{"formula": "monoclinic F5 K1 Li1 Y1", "sg": "#14", "xc": "r²SCAN", "m*h (∥ [10−1]) [m₀]": 2.1, "m*h (∥ [101]) [m₀]": 40}
{"formula": "CsTiSnCl6", "sg": "C2", "xc": "r2SCAN+U+rVV10", "hole effective mass along b [m₀]": 5.4, "mh* (9° from a*) [m₀]": 9.7}
{"formula": "orthorhombic Ba1 O2 Zn1", "sg": "#63", "xc": "r²SCAN", "effective hole mass along the crystallographic c axis [m₀]": 0.82, "a-axis hole effective mass [m₀]": 5.0}
{"formula": "tetragonal Ca1 O2 Sr1", "sg": "#123", "xc": "r²SCAN", "effective mass of holes in the a–b plane [m₀]": 0.94, "effective hole mass along the crystallographic c axis [m₀]": 4.2}
{"formula": "orthorhombic Ga4 S7 Sr1", "sg": "#31", "xc": "r²SCAN", "hole effective mass along b [m₀]": 1.4, "effective hole mass along the crystallographic c axis [m₀]": 2.0, "a-axis hole effective mass [m₀]": 9.5}
{"formula": "trigonal Ba3 Mg1 O9 Sb2", "sg": "#164", "xc": "r²SCAN", "effective mass of holes in the a–b plane [m₀]": 1.9, "effective hole mass along the crystallographic c axis [m₀]": 2.5}
{"formula": "triclinic C11H12Cl2N2OS", "sg": "#2", "xc": "r2SCAN+rVV10", "hole mass 4° off [011] [m₀]": 4.9}
{"formula": "CsErNb6Br18", "sg": "P-31c", "xc": "r2SCAN+rVV10", "effective mass of holes in the a–b plane [m₀]": 24, "effective hole mass along the crystallographic c axis [m₀]": 0.73}